Calculated properties

rutile GeO2 (space group P42/mnm), Y on Ge's site, charge +1, spin 1, about C2v symmetry, nucleus: Ge with 6 O at 1.83 to 1.98 Å, 1.98 Å from the atom with the most spin, mean of 2 alike by r2SCAN on HSE06 geometries (remark: the isotropic part lacks core polarization) → a_iso(⁷³Ge) 3.75 MHz, ⁷³Ge axial hyperfine parameter b (defined by A∥ = a + 2b) 0.10 MHz